Computed values

formula; symmetry; system; theory; remark; result
thortveitite-type Cd2V2O7; -; (110) surface, 5.5 Å thin film; PBE0; -; calculated lowest direct band-gap energy E_dir 4.919 eV
AlVC2; #186; (11-20) surface, 4.9 Å thin film; revPBE; -; ionization potential (IP) 4.19 eV
InGaNAs; #160; -; r²SCAN; -; ΔHf -0.21 eV per atom
wurtzite BN; -; Si atom occupying a B lattice site (SiB), 1 in every 18 substituted; PBE+D3(BJ)+U; doubtful; "total spin moment ms of the cell 0.187 μ_B; largest atomic spin magnetic moment 0.014 μ_B"
Li4Mg2SiGeO8; Pm; -; SevenNet-0 (machine-learned potential); -; ΔHf -2.42 eV per atom
HfTiO4; #18; (010) surface, 10.2 Å thin film; revPBE; -; ionization potential (IP) 6.46 eV
SrCaTi2O6; I-42m; -; PBEsol; -; ΔHf -3.22 eV per atom
PtNi2Al3; #65; (010) surface, 12.3 Å thin film; PBE; doubtful: it includes the strain energy of another functional's geometry; surface formation energy 1.54 J/m^2